Crystal & Space group & Case & Method & Remark & Result \\
\hline
C7H8Se & P21 & at 0.5 GPa & r2SCAN+D3(BJ) & - & lowest optical-branch frequency at the BZ center (negative for an imaginary mode) 31.99 cm^-1 \\
HFeOSe & Pm & -1% biaxial strain parallel to (010) & r²SCAN & - & density of states N(E) averaged over approximately E$_F$ ± 0.2 eV 0.207 states/eV per atom; maximum atom-resolved spin moment 3.835 μ_B; E$_{strain}$ 0.745 meV/atom; avg. in-plane stress (+ = tension) -0.701 GPa \\
MoV$_2$S$_4$Se$_2$ & P3m1 & - & OFR2 & doubtful: it includes the strain energy of another functional's geometry & formation energy per atom -0.92 eV/atom \\
PbCu$_7$ & Fm-3m & - & PET-OMAD-S (machine-learned potential) & - & polycrystalline shear modulus in the Voigt-Reuss-Hill approximation 40.02 GPa; polycrystalline Young's modulus (Hill) 108.8 GPa; C11 154.7 GPa; C12 116.9 GPa; C44 65.79 GPa; Poisson's ratio ν$_H$ in the Hill approximation 0.360 \\